| Formula | Space group | System | lab value | Theory | Remark | Result |
|---|---|---|---|---|---|---|
| TlCdF2Cl | P4mm | - | - | DD-RSH-CAM | - | calculated widest gap near the Fermi level 5.152 eV; calculated gap between filled and empty levels 5.152 eV |
| Sr2Ca2Mg(1 1 0) surface | I4/mmm | t_film = 8.8 Å | - | r2SCAN+SOC | doubtful | density of states within about 0.2 eV of the Fermi level 1.155 states/eV per atom |
| Ta2RuSi2 | C2/m | tungsten dopant on a tantalum site (10-fold site), 1-in-12 replacement | - | r2SCAN+rVV10 | - | density of states within about 0.4 eV of the Fermi level 0.424 states/eV per atom |
| Ru7SSi8 | P1 | intermediate defect pair | - | PBEsol | doubtful: a label or description may not fit the structure that was computed | interaction energy of the pair (negative for attraction) -0.578 eV |
| Mg4YCu | Cmmm | calcium dopant on a magnesium site (site 6 of 6), 1-in-32 replacement | - | r2SCAN+rVV10 | doubtful: it includes the strain energy of another functional's geometry | substitution energy 0.36 eV |
| MgPtPdAg | Pmmm | - | - | r2SCAN | - | density of states within about 0.4 eV of the Fermi level 0.359 states/eV per atom |
| Ga8PAs4Sb3 | Cm | neutral antimony-on-gallium antisite defect (site 5 of 8), periodic cell with 32 atoms | - | LDA | - | net spin moment of the cell 0.000 μB; largest spin moment on one atom 0.000 μB |
| Ca6VO8 | Fm-3m | - | - | r2SCAN | doubtful: the average over energy may be far from the value at the Fermi level itself, and can even change the other way | density of states within about 0.4 eV of the Fermi level 0.270 states/eV per atom |
| Co3PtNi2 | I41/amd | (001) surface, 10.5 Å film | - | PBEsol | - | work function 4.83 eV |
| Zr2NbCo4Ge4 | Imm2 | - | - | HISS | - | calculated band gap 0.00 eV |
| FeB-type TiSi | Pnma | - | band gap = 0 eV (metallic, no gap) | v2-sregTM | - | calculated band gap 0.00 eV |
| TiPtCuAl(1 1 0) surface | F-43m | t_film = 6.5 Å | - | r2SCAN | - | surface energy 1.81 J/m² |